* In8P6S3 (100) surface [Imm2, No. 44]: r2SCAN+rVV10 surface energy 0.76 J/m²
* SrGeO2 [Pbcm, No. 57]: PET-MAD, harmonic, on a structure that the potential relaxed and DFT didn't lowest Γ-point optical phonon frequency from a machine-learned potential (negative if imaginary) 32 1/cm, ω_max(Γ) (MLIP, no LO-TO splitting) 682 1/cm, MLIP-predicted frequency of the softest cell-doubling mode (negative for an unstable mode) 28 1/cm, most negative phonon frequency (MLIP, 0 if no imaginary modes) 0 1/cm, maximum phonon frequency (machine-learning potential) 687 1/cm, mean phonon frequency ⟨ω⟩ (MLIP) 277 1/cm
* Bi2InTe3 [P-3m1, No. 164]: r2SCAN+rVV10 volumetric mass density 7.17 g/cm^3, formation energy ΔEcp relative to the most competing phases 4 meV/atom, atomisation energy per atom 2.84 eV atom⁻¹, DOS(EF) 0.01 per eV per atom
* Ta(CN2)N [Pmn21, No. 31]: r2SCAN+rVV10 formation energy per atom -0.57 eV atom⁻¹